1. amorphous InGaZnO$_{4}$, Zn atom (neighbours O at 1.89, 1.95 and 2.04 Å; H at 1.74 Å; nearest metal Ga at 3.02 Å; 1.74 Å from the defect) at an O vacancy holding one H (charge -1; as H on metal; the missing O was bonded to 1 In and 2 Zn; nearest metals Zn at 1.9 Å, In at 2.2 Å, Zn at 2.4 Å, Ga at 3.0 Å and Zn at 3.5 Å): r2SCAN (remark: not checked against measurements; a learned potential made the glass; metals trap two of the electrons, and in HSE06 such forms are almost never as stable as charge +1; without the cell's charged background, about 0.2 eV higher per unit of positive charge; with the core hole its sign may differ) initial-state zinc 1s core-electron binding energy minus its mean value in the film without defects 0.49 eV, defect-induced initial-state shift in the Zn 1s binding energy of the same atom 0.90 eV